Calculated properties

Calculations on Mg6CdO7 [R-3m] with DFT-PBEsol yield an isotropically averaged refractive index n(λ → ∞) of 1.895 and an extraordinary minus ordinary refractive index of -0.001. Calculations on SnSiS2Se2 [C2] with DFT-PBEsol yield an isotropically averaged refractive index n(λ → ∞) of 2.599. As measured, unstrained HfO2 (phase not stated) has a refractive index of 1.95 (infrared). Calculations on HfO2 [P42/nmc] (-1% uniaxial strain along [110]) with DFT-r2SCAN yield an isotropically averaged refractive index n(λ → ∞) of 2.174. Calculations on BeCdSi2P4 [I-4] with DFT-PBEsol yield an isotropically averaged refractive index n(λ → ∞) of 3.278. Calculations on ScSn2NbO6 [Amm2] with DFT-PBEsol yield an isotropically averaged refractive index n(λ → ∞) of 2.507. With DFT-PBEsol, we obtain for SrCa2Te3 [P-3m1] an isotropically averaged refractive index n(λ → ∞) of 2.582 and an extraordinary minus ordinary refractive index of 0.004. With DFT-PBEsol, we obtain for ScAsO4 [P21/c] an isotropically averaged refractive index n(λ → ∞) of 2.235. With DFT-PBEsol, we obtain for Mg2CdZnO4 [P-4m2] an isotropically averaged refractive index n(λ → ∞) of 2.051. With DFT-PBEsol, we obtain for CsScS2 [P63/mmc] an isotropically averaged refractive index n(λ → ∞) of 2.482 and an extraordinary minus ordinary refractive index of -0.218. Calculations on LiAlSe2 [P-3m1] with DFT-PBEsol yield an isotropically averaged refractive index n(λ → ∞) of 2.721 and an extraordinary minus ordinary refractive index of -0.211. Calculations on LuGaO3 [R32] with DFT-PBEsol yield an isotropically averaged refractive index n(λ → ∞) of 2.126 and an extraordinary minus ordinary refractive index of -0.074. With DFT-PBEsol, we obtain for CaMg2P2 [P-3m1] an isotropically averaged refractive index n(λ → ∞) of 2.859 and an extraordinary minus ordinary refractive index of 0.066.